Calculated properties

In$_{3}$Mg$_{5}$ (Fmmm, no. 69); optB86b-vdW; net magnetic moment: 0.00 μB/atom
GdAlO3 perovskite (Pnma); Boltzmann equation in r²SCAN; share of the lattice thermal conductivity that is tunnelling between modes at 300 K by the Boltzmann equation in r2SCAN: 7.00 %; mean width of the phonons, as a share of their frequency, in r2SCAN at 300 K: 1.8 %
W3Al8 (C2/m); r2SCAN meta-GGA; net magnetic moment: 0.00 μB/atom
ZnLa$_{3}$Si$_{2}$ (Pnma, no. 62); r²SCAN+rVV10; calculated band gap: 0.00 eV
Al$_{2}$CaO$_{4}$ (P2$_{1}$/m, no. 11); AMSET (on r²SCAN's bands); mobility of electrons in the photodiode: 18.2 cm²/(V s); mobility of holes in the photodiode: 24.0 cm²/(V s)
In$_{2}$Sc$_{2}$Se (R$\bar{3}$m, no. 166); r2SCAN meta-GGA; shear modulus: 23 GPa; Young's modulus: 61 GPa
ZnCu$_{2}$SiTe$_{4}$ (Pmn2$_{1}$, no. 31); HSE06+D3; formation energy: -0.23 eV/atom
Al$_{2}$MgSe$_{4}$ (R$\bar{3}$m, no. 166); G0W0 from r²SCAN; electrons' onset of fast impact ionisation by G0W0: 7.9 eV; calculated band gap by G0W0, as the ionisation rates use it: 2.88 eV; holes' onset of fast impact ionisation by G0W0: 12.3 eV; lifetime of electrons 15 eV above the conduction bottom by G0W0: 0.68 fs
Y$_{4}$TeS$_{2}$ (R$\bar{3}$m, no. 166), (10$\bar{1}$4) facet; r²SCAN+rVV10; work function: 2.96 eV
CuRbO$_{2}$ (Cmcm, no. 63); HSE06 hybrid DFT; birefringence at 193 nm on HSE06's bands: 0.714
HgAg$_{2}$SiTe$_{4}$ (I$\bar{4}$, no. 82), temperature: 300; Boltzmann equation in r²SCAN+rVV10; mean lattice thermal conductivity at 300 K by the Boltzmann equation in r2SCAN: 0.38 W/(m K); lattice thermal conductivity in its worst direction at 300 K by the Boltzmann equation in r2SCAN: 0.37 W/(m K); ratio of the best direction's lattice thermal conductivity to the worst's at 300 K by the Boltzmann equation in r2SCAN: 1.02; mean width of the phonons, as a share of their frequency, at 300 K by the Boltzmann equation in r2SCAN: 7.96 %; share of the lattice thermal conductivity that is tunnelling between modes at 300 K by the Boltzmann equation in r2SCAN: 28.72 %
SnHgCu$_{2}$Te$_{3}$Se (Cm, no. 8); r²SCAN+rVV10; volume: 28.3 Å³/atom
SnGeO$_{4}$ (P2/c, no. 13); r²SCAN+rVV10; shear modulus: 113 GPa; Young's modulus: 293 GPa
Ru$_{3}$Si$_{7}$ (Im$\bar{3}$m, no. 229), (211) facet; DFT (PBEsol); work function: 4.70 eV
ZrHf$_{4}$N$_{5}$ (R3m, no. 160); anisotropic Eliashberg theory in PBEsol; superconducting temperature by anisotropic Eliashberg theory: 12.6 K
orthorhombic Ta$_{2}$ZnO$_{6}$; HSE06 hybrid DFT; lattice thermal conductivity in its best direction at 300 K by the Boltzmann equation in HSE06: 3.91 W/(m K)